| crystal | symmetry | case | method | remark | result |
|---|---|---|---|---|---|
| Br atom loss from the rearranged gas-phase PdBr2⁺ ion to give PdBr⁺ | - | - | ωB97M-V//ωB97X-D3(BJ) | not checked against measurements; unsure, as CCSD(T) disagrees; includes a large, rough spin-orbit shift | dissociation energy at 0 K 1.76 eV |
| sublimation Zn2(C6H14NO)2(Et)2(s) → Zn2(C6H14NO)2(Et)2(g) (C6H14NO has SMILES CC([O-])CCN(C)C) | - | molecular solid, space group: P-1, formula units per primitive cell: 2 | rev-vdW-DF2 | this method missed its lab check on differences between like compounds; the volume may be wrong, to judge by measurements | ZPE correction to the sublimation energy -3.3 kJ mol⁻¹ |
| zincblende SiGe | - | C interstitial defect, an ordered alloy, charge +1, spin 1/2, about C2v symmetry, nucleus: Si with 4 Ge at 2.38 to 2.40 Å, 5.39 Å from the atom with the most spin, mean of 4 alike | PBEsol on HSE06 geometries | sensitive to the k-mesh | spin density integrated over the atom's Voronoi cell 0.009 electrons |
| transition state for diffusion of O into the Al-terminated θ-CuAl2(001) surface | - | the most weakly bound atom of an adsorbed layer of 9.6 O atoms/nm² (7 per cell), with the others left on the surface, between its most stable site up to 2.15 Å deep and that 2.15 to 5 Å deep | rev-vdW-DF2 | the layer reconstructs the surface, and other reconstructions may be lower; a whole plane shifted sideways, so it may depend on the slab's size | vertical offset of O above the highest atoms of the clean substrate 0.70 Å; d_min(O–Al) 1.77 Å; d_min(O–Cu) 1.99 Å; distance from O to its nearest O neighbor in the adlayer 3.01 Å; Bader charge on O -1.42 e |
| bare Co(0001) surface | - | reaction Hf(NMe2)4 → Hf(NMe2)3* + NMe2* (Hf(NMe2)4 = tetrakis(dimethylamido)hafnium) at a full inhibitor layer of 3-hexyne (bound by hexyne → C6H9* + ½ H2; 3.4 per nm²), 1.47 nm² surface unit cell, gas-phase pressure of 10 Pa | transition-state theory on rev-vdW-DF2//r2SCAN+rVV10 | not checked against measurements; from a constrained structure, not a true saddle; the final products' energy is unknown; with estimated vibrations | log10 of the net turnover frequency in s⁻¹ at 150 °C, neglecting competing reactions -42.1; log10 of the net turnover frequency in s⁻¹ at 250 °C, neglecting competing reactions -35.1; log10 of the net turnover frequency in s⁻¹ at 350 °C, neglecting competing reactions -30.3 |
| Cl substituting for Ru at the Σ3 (112)[1-10] symmetric tilt grain boundary in CsCl-type RuAl | - | substituting on the most compressed Ru site, one solute atom per 0.87 nm² | r2SCAN meta-GGA | not checked against measurements; the host has moments that may be an artifact | segregation energy from substitutional solution in the RuAl bulk (negative when the solute is bound) 0.24 eV |
| reaction Rh(acac)(cod)* → Rh(cod)* + acac* on Rh(111) precovered with 0.6 acac per nm² | - | 1.57 nm² cell, acac: acetylacetonate, cod: 1,5-cyclooctadiene | r2SCAN+rVV10//rev-vdW-DF2 | the same calculation in rev-vdW-DF2 missed its lab check on clean surfaces' barriers; DFT didn't follow the whole path; the slab's lower magnetic state isn't used | forward barrier Ea,fwd, referenced to the adsorbed reactant 0.44 eV; apparent activation energy relative to the gas-phase reactant -2.90 eV |
| neutral S atom interacting with a neutral Tl atom in vacuum | - | ΔE = E_pair − ΣE_atom, lowest electronic state identified | scalar-relativistic r2SCAN | not checked against measurements; lacks spin-orbit coupling, which matters here | energy relative to the separated atoms at R = 1 Å 147.0 eV; energy relative to the separated atoms at R = 1.1 Å 94.42 eV; energy relative to the separated atoms at R = 1.2 Å 61.31 eV; energy relative to the separated atoms at R = 1.3 Å 39.66 eV; energy relative to the separated atoms at R = 1.4 Å 25.13 eV; energy relative to the separated atoms at R = 1.5 Å 15.28 eV |
| cubic calcium fluoride | - | H interstitial defect, atoms exchanged with reservoirs of the pure elements | rev-vdW-DF2 with HSE06 band edges | not checked against measurements | formation energy with the Fermi level at midgap 1.15 eV; ground-state defect charge for EF − EV = Eg/2 1 e |
| tetragonal ditungsten nitride (W2N) | I4_1/amd | after r2SCAN structural relaxation | LAK + Boltzmann transport with a constant mean free path | not checked against measurements; the lattice has imaginary phonons at 295 K in one or more functionals | transverse orbital magnetoresistance Δρ/ρ at Bλ = 100 T nm (averaged over three axes) 1.0 %; transverse orbital magnetoresistance Δρ/ρ at Bλ = 1000 T nm (averaged over three axes) 37 %; ordinary (orbital) longitudinal magnetoresistance averaged over three axes at a field–mean-free-path product of 100 T nm 0.47 %; ordinary (orbital) longitudinal magnetoresistance averaged over three axes at a field–mean-free-path product of 1000 T nm 15 % |
| gas-phase dissociative ionization e⁻ + CoMe(CO)2 → CoMe(CO)⁺ + CO + 2 e⁻ | - | - | B2GP-PLYP-D3(BJ)//ωB97X-D3(BJ) | not checked against measurements | minimum energy thermochemically required for the reaction at 0 K 9.11 eV |
| Ag3 cluster adsorbed on clean GaN(10-10) | - | energetically preferred flat adsorption geometry | r2SCAN+rVV10 | - | shortest Ag-Ag bond length in the cluster 2.68 Å; distance to the nearest surface N atom 2.27 Å; sum of the Bader charges of the cluster atoms 0.30 e; ms of the cluster (Hirshfeld, net) 0.5 Bohr magnetons; adhesion energy relative to the free cluster frozen in its supported geometry (positive = bound) 3.97 eV |